First-principles data

1. HfTiVN3 (P3m1, #156), (0001)-plane biaxial strain: -1.6%: r2SCAN average volume per atom 10 Å³/atom
2. Cs3RbSe2 (P-4m2, #115): LDA Debye temperature (elastic) 98.35 K
3. Al3BNP3 (Cm): MS2 calculated Eg 0.6 eV
4. Ca2Al7GaO14 (P1, #1): B1WC calculated Eg 5.4 eV